Simulation summary

According to DFT-r2SCAN, substitutional Ga on the Zn site (Ga_Zn) in MgZnSe2 (R3m) (1 in 7) has an energy of substitution of 1.51 eV. At the rVV10 level, Bi substituting for Ge (next to 1 S and 2 Se) in SnGe3SSe3 (Pm) (1 in 12) shows an energy of substitution of 0.63 eV. According to PET-OMAD-S+D3(BJ) (machine-learned potential), substitutional Nb on the Ta site (Nb_Ta) in KNaTa2O6 (P4/mmm) (1 in 6) has an energy of substitution of 0.83 eV. According to DFT-PBEsol, substitutional vanadium on the Ti site in ZrTiO4 (Pmma) (1 in 8) has an energy of substitution of 2.57 eV.